## amorphous SiO2 with an areal fluorine density of 4.1 atoms/nm², etch step (*O)SiF3 + CH3F(g) → *OCH3 + SiF4(g) (CH3F breaking the last Si-O back bond; once the site has reacted with 1 HF), Si site with initial Si-F bond lengths of 1.56, 1.57 and 1.57 Å and Si-O of 1.61 Å, cleavage of the 1.61 Å bond, 1.45 nm² surface cell
r2SCAN+rVV10 results
remark: one patch of a glass that a learned potential made; one site of one small amorphous model; the surface is metastable, as it has a lower form
O–C distance of the newly created bond at the product geometry: 1.43 Å